Calculations on the reaction Si(OH)(OtBu)3 → C12H27O4Si* + H* (by O-H scission; Si(OH)(OtBu)3 = tris(tert-butoxy)(hydroxy)silane) at a full inhibitor layer of butanethiol (bound by BuSH → C4H9S* + ½ H2; 5.7 per nm²) on bare Ru(0001) (1.57 nm² cell, gas at 10 Pa) with transition-state theory on r2SCAN+rVV10 (remark: not checked against measurements; a surface atom is drawn up, over an unknown barrier; from a constrained structure, not a true saddle; the final products' energy is unknown; with estimated vibrations) yield a log10(r_net / s⁻¹) per site at 150 °C, competing reactions neglected of -81.9, a log10(r_net / s⁻¹) per site at 250 °C, competing reactions neglected of -66.7 and a log10(r_net / s⁻¹) per site at 350 °C, competing reactions neglected of -56.3.